{"formula": "Al3BAs2P2", "sg": "Cm", "xc": "HSE06", "remark": "doubtful: it includes the strain energy of another functional's geometry", "energy of mixing from Al3BAs4 and Al3BP4 in the Cm structure [meV/atom]": -6.980}
{"formula": "In4P2AsSb", "sg": "P3m1", "case": "Ge dopant on an In site (Ge_{In}) (next to 3 P and 1 Sb), substituted fraction x = 1/16", "xc": "PBEsol", "remark": "doubtful: the moment doesn't fit the electron count, so bands are partly filled on this k-mesh", "calculated gap between filled and empty levels [eV]": 0.000}
{"formula": "Ba3NF3", "sg": "P2_1/m", "case": "P dopant on a N site (P_{N}), substituted fraction x = 1/4", "xc": "HSE06", "lattice constant a [Å]": 7.724, "lattice constant b [Å]": 4.146, "lattice constant c [Å]": 10.70, "mean distance from the doped site to its 6 nearest neighbours [Å]": 3.026, "change in volume per atom [%]": 4.763}
{"formula": "NbS2H", "case": "P dopant on a S site (P_{S}) in a sheet, substituted fraction x = 1/18", "xc": "HSE06", "calculated widest gap near the Fermi level [eV]": 1.853, "calculated gap between filled and empty levels [eV]": 0.990, "net spin moment of the cell [μB]": 1, "largest spin moment on one atom [μB]": 0.310}
{"formula": "YPt4Ge", "sg": "Pmma", "xc": "PET-OMAD-S (machine-learned potential)", "formation energy [eV/atom]": -0.75}
{"formula": "CoTa2Se6", "sg": "C2/m", "xc": "LDA", "density of states within about 0.4 eV of the Fermi level [states/eV per atom]": 0.699}
{"formula": "SiSn", "sg": "I-4m2", "xc": "r2SCAN", "density of states within about 0.4 eV of the Fermi level [states/eV per atom]": 0.075}
{"formula": "Co5PdHfGe4", "sg": "Amm2", "xc": "r2SCAN", "mean distance from Pd to its 11 nearest neighbours [Å]": 2.647}
{"formula": "MgVO3", "sg": "Cmcm", "case": "(110) surface, 9.3 Å film", "xc": "PBEsol+SOC", "largest spin moment on one atom [μB]": 0.980, "largest orbital moment on one atom, in size [μB]": 0.018}
{"formula": "Sc3Ru2Pt", "case": "(101)-oriented slab, ~12 Å slab cut parallel to the {310} planes of the cubic parent structure", "xc": "rev-vdW-DF2", "work function [eV]": 3.60}
{"formula": "Ba5SrTi4O14", "sg": "Amm2", "xc": "PBEsol", "volume [Å³/atom]": 13.9}
{"formula": "Y3NiGa3Si2", "sg": "P-62m", "case": "(10-10) surface, 11.8 Å film", "xc": "r2SCAN", "work function [eV]": 3.09}
{"formula": "TaNbPt2Si2", "sg": "Pmn2_1", "xc": "WC", "density of states within about 0.4 eV of the Fermi level [states/eV per atom]": 0.546}
{"formula": "Ta5B2Si", "sg": "Fmmm", "case": "Sn dopant on a Si site (Sn_{Si}), substituted fraction x = 1/4", "xc": "r2SCAN", "substitution energy [eV]": 2.63}
{"formula": "TaMoSe4", "sg": "Pmma", "case": "2D slab, 1 ML", "xc": "r2SCAN+D3(BJ)", "density of states within about 0.2 eV of the Fermi level [states/eV per atom]": 0.524}
{"formula": "Mg3BN3", "sg": "P4/mmm", "case": "Pb substituting for B, 1 in 8", "xc": "r2SCAN", "lattice constant a [Å]": 3.106, "lattice constant c [Å]": 8.016, "mean distance from the doped site to its 2 nearest neighbours [Å]": 2.098, "change in volume per atom [%]": 3.652}
{"formula": "Ta4Nb", "sg": "I4/m", "case": "neutral Ta-on-Nb antisite defect (Ta_{Nb}), periodic cell with 25 atoms", "xc": "HSE12s", "density of states within about 0.4 eV of the Fermi level [states/eV per atom]": 1.131}
{"formula": "WMoS3Te", "sg": "Pm", "xc": "HSE06+D3", "mean spacing of the layers [Å]": 6.597}
{"formula": "MgCdZn3Te5 (100)", "sg": "Imm2", "case": "4.4 Å thick film", "xc": "PBEsol", "electron affinity [eV]": 3.23}
{"formula": "MnCl4", "sg": "P2/c", "case": "neutral missing Cl atom (v_{Cl}) (1-fold site), periodic cell with 30 atoms", "xc": "LDA", "net spin moment of the cell [μB]": 19, "largest spin moment on one atom [μB]": 3.833}
{"formula": "Au3GaSn (010)", "sg": "P2_1/m", "case": "4.2 Å thick film", "xc": "r2SCAN+SOC", "density of states within about 0.2 eV of the Fermi level [states/eV per atom]": 0.369}
{"formula": "RhAuGa3 (110)", "sg": "C2/m", "case": "8.7 Å thick film", "xc": "optB88-vdW", "density of states within about 0.2 eV of the Fermi level [states/eV per atom]": 0.363}
{"formula": "V2Pt (101)", "sg": "I4/mmm", "case": "12.9 Å thick film", "xc": "AM05", "density of states within about 0.2 eV of the Fermi level [states/eV per atom]": 0.994}
{"formula": "FeCo4", "sg": "R-3m", "case": "(0001) surface, 12.0 Å film", "xc": "PBEsol", "work function [eV]": 4.47}